Calculated properties

When ZnO (R3m, No. 160) is calculated with r²SCAN, the peak center of the strongest Raman line is 82 cm^-1, the % of total integrated Raman intensity in the dominant peak is 62, the Raman efficiency (strongest line) is 36 ×10⁻⁹ per cm per sr, the total Raman scattering efficiency is 58 ×10⁻⁹ per cm per sr and the directionally averaged high-frequency permittivity is 4.42. When ZnO (P63mc) is measured, the electronic permittivity is 3.7. We ran r2SCAN+U on MnCrF4 (P2_1/c, No. 14) (remark: without LO-TO splitting) and found that its highest phonon wavenumber at q = 0 (without LO–TO splitting) is 513 cm^-1. When ZnSeO3 (P2_1/c, No. 14) (at T = 600 K) is calculated with r²SCAN, the lattice component of thermal conductivity (κl) is 1.6 W m⁻¹ K⁻¹, the lattice thermal conductivity κ_pure of isotopically pure material is 1.6 W m⁻¹ K⁻¹, the phonon thermal conductivity for a grain size of 100 nm is 1.4 W m⁻¹ K⁻¹, the lattice thermal diffusivity is 0.61 mm²/s, the CV is 2.68 MJ/(m³ K) and the heat-capacity-weighted phonon–phonon linewidth in per cent of frequency is 7.5. We ran r²SCAN on CoSi3P3 (P2_1, No. 4) (remark: signs depend on the cell's orientation) and found that its piezoelectric strain tensor component d34 is -0.3 pC/N and its piezoelectric strain tensor component d36 is -0.8 pC/N. When Y3O3S (R-3) is calculated with r2SCAN + SOC (remark: The undoped crystal's own electrons and holes change the coefficient by 10 μV/K or more up to 10¹⁸ per cm³ at 600 K and up to 10¹⁹ at 900 K, and the second set's often at heavier doping and lower temperature too. Those values, of which some even have their sign reversed, hang on the gap, and on giving electrons and holes the same relaxation time. r2SCAN usually makes a gap too narrow. HSE06 gives these bands a gap of 1.39 eV), the thermopower S (undoped, T = 600 K) is -593 uV/K and the thermopower S (undoped, T = 900 K) is -423 uV/K. We ran r2SCAN and HSE06 on BaAg2CuV2O8 (P-1) and found that its frequency of the most intense IR-active phonon is 734 cm^-1, its highest infrared intensity among the vibrational modes is 1773 km/mol, its total infrared absorption intensity is 10071 km/mol and its frequency of the highest polar LO mode is 926 cm^-1. When Ni2Zn3Ge (Fd-3m, No. 227) is calculated with r²SCAN, the average on-site harmonic force constant for nickel is 137 N/m, the average on-site harmonic force constant for zinc is 73 N/m and the average on-site harmonic force constant for germanium is 179 N/m. When Mn2V3O8 (C2/m, No. 12) (at T = 300 K) is calculated with r2SCAN+U, the cubic anharmonic force as a percentage of the harmonic force at classical thermal displacements is 16, the percentage of the inverse lifetime of heat-carrying phonons due to four-phonon collisions is 7 and the 100 × κC/(κP + κC) is 11. When RhSbSe4 (C2/m, No. 12) is calculated with r2SCAN+rVV10, the average vibrational frequency of the rhodium atoms is 195 cm^-1, the average vibrational frequency of the antimony atoms is 146 cm^-1 and the average vibrational frequency of the selenium atoms is 158 cm^-1. When TaMoN (P4/nmm, No. 129) is calculated with HSE06 + SOC, the σ/τ at zero doping and T = 300 K is 680 ×10¹⁸ per Ω m s, the σ/τ at zero doping and T = 600 K is 670 ×10¹⁸ per Ω m s and the σ/τ at zero doping and T = 900 K is 660 ×10¹⁸ per Ω m s. When Ti3AlC2 (P63/mmc) is calculated with r²SCAN, the median phonon energy weighted by contribution to the resistivity at 77 K is 24 meV. We ran r²SCAN on double perovskite Sr2NdSbO6 (at T = 300 K) and found that its κph ∥ a is 2.6 W m⁻¹ K⁻¹, its lattice thermal conductivity κl in the b direction is 2.6 W m⁻¹ K⁻¹ and its lattice thermal conductivity along the c axis is 2.5 W m⁻¹ K⁻¹. When Y3CuSnS7 (P63) (at 300 K) is calculated with r²SCAN, the cubic anharmonic force as a percentage of the harmonic force at classical thermal displacements is 18, the percentage of the inverse lifetime of heat-carrying phonons due to four-phonon collisions is 9 and the 100 × κC/(κP + κC) is 17. When Sc3InS6 (R3, No. 146) is calculated with r2SCAN + SOC, the undoped Seebeck coefficient α at 900 K (scattering rate ∝ DOS) is 117 uV/K. We ran r2SCAN+U on CaCr2O4 (Pnma) and found that its Ca root mean square displacement (1D RMSD) at 298 K is 0.065 Å, its Cr root mean square displacement (1D RMSD) at 298 K is 0.052 Å and its O root mean square displacement (1D RMSD) at 298 K is 0.064 Å. When FeTi3S6 (P-31c, No. 163) is calculated with r²SCAN, the average on-site harmonic force constant for iron is 56 N/m, the average on-site harmonic force constant for titanium is 130 N/m and the average on-site harmonic force constant for sulfur is 133 N/m. We ran r2SCAN+U+rVV10 on NiAl2Cl8 (C2/c) and found that its Ni root mean square displacement (1D RMSD) at 298 K is 0.139 Å, its Al root mean square displacement (1D RMSD) at 298 K is 0.142 Å and its Cl root mean square displacement (1D RMSD) at 298 K is 0.160 Å. When rhombohedral Al4C3 is calculated with r²SCAN, the thermal pressure coefficient along the a axis at 300 K is 2.8 MPa/K, the temperature derivative of thermal pressure in the b direction at 300 K is 2.8 MPa/K and the ∂Pc/∂T at constant strain at 300 K is 3.1 MPa/K. We ran r²SCAN on orthorhombic As2O5 (at T = 600 K) and found that its κph ∥ a is 4.0 W m⁻¹ K⁻¹, its lattice thermal conductivity κl in the b direction is 1.4 W m⁻¹ K⁻¹ and its lattice thermal conductivity along the c axis is 1.7 W m⁻¹ K⁻¹. When TaNb2O6 (P42/mnm) is calculated with r²SCAN, the shortest Ta–O bond length is 1.95 Å and the shortest Nb–O bond length is 2.03 Å. We ran r²SCAN on ZnIn2SnO6 (R3, No. 146) and found that its ε(0) is 13.3. When RbAu3S2 (P-3m1, No. 164) (at T = 300 K) is calculated with r2SCAN+rVV10, the cubic anharmonic force as a percentage of the harmonic force at classical thermal displacements is 24, the percentage of the inverse lifetime of heat-carrying phonons due to four-phonon collisions is 25 and the 100 × κC/(κP + κC) is 18. When ZnSiSb2 (I-42d, No. 122) is calculated with r²SCAN, the refractive index n⊥ for polarisation normal to c is 3.754 and the refractive index nc (E ∥ c) is 3.800. When LaFe2P2 (I4/mmm, No. 139) is calculated with r²SCAN (remark: without LO-TO splitting), the highest phonon wavenumber at q = 0 (without LO–TO splitting) is 360 cm^-1. When La2CoCrO6 (R-3, No. 148) is calculated with HSE06, the high-frequency dielectric constant is 5.42, the refractive index n is 2.33, the n_max − n_min is 0.045, the sub-gap reflectivity R is 0.159 and the electronic polarisability is 16.3 Å³ per formula unit. We ran r²SCAN on Sr5Co2N4 (P4/ncc, No. 130) and found that its Sr root mean square displacement (1D RMSD) at 298 K is 0.094 Å, its Co root mean square displacement (1D RMSD) at 298 K is 0.090 Å and its N root mean square displacement (1D RMSD) at 298 K is 0.107 Å. When Na2Ta2(P2O7)3 (P6_3/m, No. 176) is calculated with r²SCAN, the frequency of the most intense IR-active phonon is 949 cm^-1, the highest infrared intensity among the vibrational modes is 13841 km/mol, the total infrared absorption intensity is 34105 km/mol and the frequency of the highest polar LO mode is 1319 cm^-1. We ran r²SCAN on Y3IrO7 (P21/m) and found that its SOC-corrected cohesive energy is 6.45 eV per atom. We ran r²SCAN on Ba2Lu2O5 (Ima2) (at 600 K) and found that its median MFP of heat-carrying phonons is 20 nm, its median vg of heat-carrying phonons is 2.3 km/s and its thermal-conductivity-weighted median phonon lifetime is 7.3 ps. When holes in wurtzite MgSe (P63mc) is calculated with PBEsol on HSE06 bands + SOC (remark: The power factor isn't converged with the carriers' mesh of wavevectors), the drift mobility μd at T = 300 K is 18 cm²/(V s), the weighted carrier mobility at 300 K is 29 cm²/(V s), the carrier diffusion coefficient at 300 K is 0.47 cm²/s, the momentum relaxation time at 300 K is 14 fs, the acoustic-phonon resistivity share ρac/ρ to the nearest 5% is 15 and the m*_cond(300 K) is 1.3 m_e. When TlCuHfSe3 (Cmcm) is calculated with r2SCAN + SOC (remark: The undoped crystal's own electrons and holes change the coefficient by 10 μV/K or more up to 10¹⁸ per cm³ at 600 K and up to 10¹⁹ at 900 K, and the second set's often at heavier doping and lower temperature too. Those values hang on the gap, and on giving electrons and holes the same relaxation time. r2SCAN usually makes a gap too narrow. HSE06 gives these bands a gap of 1.19 eV), the σ/τ at zero doping and T = 600 K is 0.014 ×10¹⁸ per Ω m s and the σ/τ at zero doping and T = 900 K is 0.23 ×10¹⁸ per Ω m s. When Fe5O8 (C2/m, No. 12) (at T = 300 K) is calculated with r2SCAN+U, the median MFP of heat-carrying phonons is 27 nm, the median vg of heat-carrying phonons is 3.5 km/s and the thermal-conductivity-weighted median phonon lifetime is 6.9 ps.